DFT (PBEsol) predicts that Pd2Nb3 in No. 139 has a formation enthalpy of -0.28 eV atom⁻¹.
DFT-LDA gives Al6As5Sb in No. 156 an effective mass of electrons of 0.36 m_e.
hybrid DFT (HSE06) gives Ga2BiSb in Pmm2 (remark: doubtful: it includes the strain energy of another functional's geometry) a ΔE relative to the P-4m2 ordered structure (17% unlike pairs) of 0.368 meV/atom.
PET-OMat-S (machine-learned potential) predicts that Co4NiCu5 in Cm (+2.4% biaxial strain in the (100) plane) has a mean atomic volume of 11.7 Å^3/atom.
r²SCAN+D3(BJ) predicts that BaSbAs2 in No. 12 (at 4 GPa) has a D(E) averaged from about 0.2 eV below to about 0.2 eV above EF of 0.088 states/eV per atom.
DFT (PBEsol) predicts that ordered YGa0.5Al0.5N2 in No. 12 has a Debye characteristic temperature from elastic data of 526.9 K.
DFT (r2SCAN) predicts that ordered K2LiAl0.5Ga0.5P2 in No. 23 has a mean atomic volume of 23.0 Å^3/atom.
DFT (r2SCAN) gives Na5HF4 in No. 12 (+0.5% biaxial strain in the (010) plane) an E(ε) − E(0) of 0.102 meV/atom and an average in-plane stress (σxx + σyy)/2 (tensile > 0) of 0.484 GPa.
MACE-MPA-0 (machine-learned potential) gives TiMgCdSe4 in No. 82 a stiffness matrix element C44 of 12.58 GPa, a Poisson's ratio νH in the Hill approximation of 0.246, a vL (polycrystal) of 2.986 km s⁻¹, a transverse elastic wave velocity in the polycrystal of 1.732 km s⁻¹ and a Debye characteristic temperature from elastic data of 186.3 K.
DFT (r2SCAN) gives AgCu2 in No. 194 a D(E) averaged from about 0.2 eV below to about 0.2 eV above EF of 0.266 states/eV per atom.
r²SCAN+rVV10 gives rhombohedral aluminium carbide in No. 166 a calculated band gap of 1.67 eV. Experimentally, it has a band gap of 2.0 eV (approximate value).
SCAN+rVV10 gives BaTa4O6 in P4/mmm a formation enthalpy of -2.72 eV atom⁻¹.
DFT (PBEsol) gives Ru2Rh4CoCu in C222 a lowest optical-branch frequency at the BZ center (negative for an imaginary mode) of 115.5 cm⁻¹.
SOGGA predicts that MgIn2HfN4 in P2/m has an effective mass of electrons of 0.27 m_e.
r²SCAN+D3(BJ) predicts that beta-O in R-3m has a mean atomic volume of 18.2 Å^3/atom.
AM05 gives BaIrF6 in R-3m a D(E) averaged from about 0.2 eV below to about 0.2 eV above EF of 0.943 states/eV per atom, a spin polarization near EF of -96.41 % and a largest local magnetic moment (spin contribution) of 0.679 Bohr magnetons.
GW (G0W0 from r²SCAN) gives Zn3Pb2S5 in No. 160 a calculated Eg^dir of 1.793 eV.
HISS predicts that ordered Hf0.5Ti0.5Zr2Sn2 in No. 83 (on the lattice of HfTiZr4Ga4) has a D(E) averaged from about 0.2 eV below to about 0.2 eV above EF of 0.522 states/eV per atom.
hybrid DFT (HSE06) gives HfAg3NaTe4 in No. 215 a calculated Eg^dir of 2.996 eV and a directionally averaged hole effective mass (harmonic mean) of 0.513 m_e.
DFT (PBEsol) predicts that GaPtCo2Ge in No. 38 (at 6 GPa) has a lattice parameter a of 4.923 Å, a lattice parameter b of 4.083 Å, a lattice parameter c of 7.016 Å, a density of 10.72 g cm⁻³, an average nearest-neighbor distance of 2.339 Å and an average Ga-site bond length (7 nearest neighbors) of 2.543 Å.
rev-vdW-DF2 predicts that Ti2ZrC3 in No. 71 has a D(E) averaged from about 0.2 eV below to about 0.2 eV above EF of 0.152 states/eV per atom.
DFT (PBEsol) gives Al4N2PSb in No. 38 a formation enthalpy of -0.51 eV atom⁻¹.
r²SCAN+rVV10 predicts that SnIrTe in No. 14 (remark: doubtful: it includes the strain energy of another functional's geometry) has a formation enthalpy of -0.43 eV atom⁻¹.
DFT (r2SCAN) gives Mo2Sr2CP2 in No. 12 (-1% biaxial strain in the (100) plane) a lattice parameter a of 11.59 Å, a lattice parameter b of 3.870 Å, a lattice parameter c of 7.238 Å, a density of 5.254 g cm⁻³, an average nearest-neighbor distance of 2.340 Å and a shortest Sr–X distance (X in the first shell) of 2.812 Å.